DFT results

BaCaSi (space group P4/nmm, tetragonal)
functional: r2SCAN
density ρ: 3.37 g/cm3
E_hull (compound itself excluded from the hull): -40 meV atom⁻¹
cohesive energy: 3.47 eV per atom

LuAlF6 (space group P21/m)
functional: r2SCAN
density ρ: 5.99 g/cm3
E_hull (compound itself excluded from the hull): 62 meV atom⁻¹
cohesive energy: 5.72 eV per atom

Na2SiP2 (space group Ibam)
functional: r2SCAN+rVV10
density ρ: 2.11 g/cm3
E_hull (compound itself excluded from the hull): -43 meV atom⁻¹
cohesive energy: 3.35 eV per atom

LiAgGe₂Cl₆ (space group R3, rhombohedral)
functional: r2SCAN
density ρ: 2.88 g/cm3
E_hull (compound itself excluded from the hull): 36 meV atom⁻¹
cohesive energy: 3.06 eV per atom

Sr2CuZnSi2 (space group P-6m2)
functional: r2SCAN
density ρ: 4.29 g/cm3
E_hull (compound itself excluded from the hull): 6 meV atom⁻¹
density of states at the Fermi level: 0.23 per eV per atom

YCr₂H₆ (space group Pmma, orthorhombic)
functional: PBEsol
density ρ: 4.75 g/cm3
density of states at the Fermi level: 0.28 per eV per atom

Zr₂TiNbSb₂ (space group P4̄m2, tetragonal)
functional: PBEsol
density ρ: 7.78 g/cm3
density of states at the Fermi level: 0.63 per eV per atom

PbTaS2 (space group P63/mmc)
functional: r2SCAN
density ρ: 8.53 g/cm3
density of states at the Fermi level: 0.27 per eV per atom

Sr₆Si₂NH (space group C2/m, monoclinic)
functional: r2SCAN
density ρ: 3.66 g/cm3
E_hull (compound itself excluded from the hull): 10 meV atom⁻¹
cohesive energy: 3.32 eV per atom

Ba₂HOI (space group Cmme, orthorhombic)
functional: r2SCAN+rVV10
density ρ: 4.96 g/cm3
E_hull (compound itself excluded from the hull): -36 meV atom⁻¹
cohesive energy: 4.28 eV per atom

LiMgF3 (space group R3c)
functional: r2SCAN
density ρ: 2.97 g/cm3
E_hull (compound itself excluded from the hull): 13 meV atom⁻¹
cohesive energy: 4.74 eV per atom

SrCaTi₂O₆ (space group Pmn2₁, orthorhombic), no spin
functional: r2SCAN
density ρ: 4.58 g/cm3
cohesive energy: 6.47 eV per atom

D022 VNi₃
functional: r2SCAN
density ρ: 8.68 g/cm3
E_hull (compound itself excluded from the hull): -47 meV atom⁻¹
cohesive energy: 4.88 eV per atom
density of states at the Fermi level: 0.55 per eV per atom

NbNBr2 (space group Imm2)
functional: r2SCAN+rVV10
density ρ: 4.60 g/cm3
E_hull (compound itself excluded from the hull): 294 meV atom⁻¹
cohesive energy: 4.40 eV per atom

Co₂NiBe₂B (space group Cmcm, orthorhombic)
functional: r2SCAN
density ρ: 6.61 g/cm3
cohesive energy: 4.89 eV per atom
density of states at the Fermi level: 0.39 per eV per atom

orthorhombic CaHfO3 (space group Pnma)
functional: r2SCAN
density ρ: 6.97 g/cm3
E_hull (compound itself excluded from the hull): -38 meV atom⁻¹
cohesive energy: 7.05 eV per atom

NaGeBr₃ (space group R3̄, rhombohedral)
functional: r2SCAN
density ρ: 3.45 g/cm3
E_hull (compound itself excluded from the hull): 26 meV atom⁻¹
cohesive energy: 2.84 eV per atom

Ra₅Ba₃Te₈I₈ (space group Cm, monoclinic)
functional: r2SCAN
density ρ: 5.85 g/cm3
E_hull (compound itself excluded from the hull): 5 meV atom⁻¹
cohesive energy: 3.47 eV per atom

In₄NbMoS₄ (space group P6̄m2, hexagonal)
functional: vdW-DF3-opt2
density ρ: 5.92 g/cm3
E_hull (compound itself excluded from the hull): 40 meV atom⁻¹
density of states at the Fermi level: 0.48 per eV per atom

Hg₃Pb (space group Pm3̄m, cubic)
functional: r2SCAN
density ρ: 12.83 g/cm3
cohesive energy: 0.99 eV per atom
density of states at the Fermi level: 0.55 per eV per atom

Sc(SCN)S (space group Pmmn)
functional: r2SCAN+rVV10
density ρ: 2.00 g/cm3
E_hull (compound itself excluded from the hull): 178 meV atom⁻¹
cohesive energy: 5.51 eV per atom

Mg₃AsCl₃ (space group Pm3̄m, cubic)
functional: r2SCAN+rVV10
density ρ: 2.90 g/cm3
E_hull (compound itself excluded from the hull): 54 meV atom⁻¹
cohesive energy: 3.43 eV per atom

Ti₃B₄N (space group R3̄m, rhombohedral)
functional: r2SCAN
density ρ: 4.75 g/cm3
cohesive energy: 6.72 eV per atom
density of states at the Fermi level: 0.335 per eV per atom

As₄O₇ (space group R3̄m, rhombohedral)
functional: r2SCAN+D4
density ρ: 4.07 g/cm3
E_hull (compound itself excluded from the hull): 33 meV atom⁻¹

SiI₂ (silicon diiodide) (space group Pnma, orthorhombic)
functional: optB86b-vdW
density ρ: 4.21 g/cm3
E_hull (compound itself excluded from the hull): 25 meV atom⁻¹

Rb₆Hg₃Ge₄O₁₂ (space group P1, triclinic)
functional: r2SCAN
density ρ: 5.45 g/cm3
E_hull (compound itself excluded from the hull): 46 meV atom⁻¹
cohesive energy: 3.80 eV per atom

PbHfO₃ (lead hafnate) (space group R3c, rhombohedral)
functional: r2SCAN
density ρ: 10.14 g/cm3

beta-NaFeO2-type magnesium silicon nitride
functional: r2SCAN
density ρ: 3.15 g/cm3
E_hull (compound itself excluded from the hull): -215 meV atom⁻¹
cohesive energy: 5.36 eV per atom
measured: density 3.12 g/cm³ (X-ray density, X-ray powder diffraction)

SrGaSn (space group P63mc)
functional: PBE
density ρ: 5.18 g/cm3
E_hull (compound itself excluded from the hull): 24 meV atom⁻¹
cohesive energy: 2.99 eV per atom
density of states at the Fermi level: 0.30 per eV per atom

Ca(SCN)₂ (calcium thiocyanate) (space group C2/m, monoclinic)
functional: r2SCAN+rVV10
density ρ: 1.95 g/cm3
cohesive energy: 5.29 eV per atom

IrPt₂B₃ (space group P3̄m1, trigonal)
functional: r2SCAN
density ρ: 15.06 g/cm3
cohesive energy: 6.34 eV per atom
density of states at the Fermi level: 0.356 per eV per atom

ZrTiAs (space group I4/mmm, tetragonal)
functional: r2SCAN+rVV10
density ρ: 6.75 g/cm3
E_hull (compound itself excluded from the hull): -87 meV atom⁻¹
cohesive energy: 5.78 eV per atom
density of states at the Fermi level: 0.46 per eV per atom